[B3LYP] ZrSnPtS6 (space group P3m1), tantalum substituting for zirconium (TaZr), on 1 of 4 sublattice sites: theoretical widest gap in the density of states around E_F = 0.638 eV, theoretical energy of the lowest unoccupied state relative to the highest occupied state = 0.000 eV